First-principles data

Task: estimate the DFT-LDA result for a sheet of InP (indium monophosphide) [P4/nmm] (4L).
Answer: E_vac − EF 5.95 eV
When InP (zincblende, F-43m) is measured, the work function is 4.7 eV (300 K).